Compound	Symmetry	System	Theory	Result
MgSb2	I4122	-	r²SCAN	density ρ 4.74 g cm⁻³; energy above the lowest-energy combination of other phases 28 meV per atom; E<sub>coh</sub> 2.53 eV atom⁻¹
VO	Pmmn	-	r²SCANh	largest atomic magnetic moment 2.14 Bohr magnetons; J<sub>s</sub> 0.00 T; min(E<sub>non</sub>-FM) − E<sub>FM</sub> -370 meV per magnetic atom
trigonal ordered Sn<sub>0.25</sub>Si<sub>0.75</sub>O<sub>2</sub>	P3<sub>2</sub>21	temperature: 300, mass of: Sn, mass: 28.1	Boltzmann equation in r²SCAN, with Sn's mass set to 28.1	κ<sub>l</sub>,avg (300 K, BTE, r2SCAN, mass of one element modified) 2.19 W/m·K; largest eigenvalue of κ<sub>lat</sub> (r2SCAN, phonon BTE, T = 300 K, one element's mass altered) 3.35 W/m·K; smallest principal component of the lattice thermal conductivity tensor at 300 K from the Boltzmann transport equation with r²SCAN and a modified mass for one element 1.61 W/m·K; κ<sub>L</sub>,max/κ<sub>L</sub>,min at 300 K (r²SCAN, BTE, mass of one element modified) 2.08; r2SCAN BTE isotope-pure κ<sub>ph</sub> at T = 300 K, averaged over directions, with one element assigned a different mass 2.20 W/m·K; mean phonon Γ/ω at 300 K (r2SCAN BTE, atomic mass of one species altered) 2.80 %
tetragonal BeCd<sub>4</sub>Te<sub>5</sub>	I-4	-	r²SCAN	density ρ 5.65 g cm⁻³; energy above the lowest-energy combination of other phases 14 meV per atom; E<sub>coh</sub> 2.48 eV atom⁻¹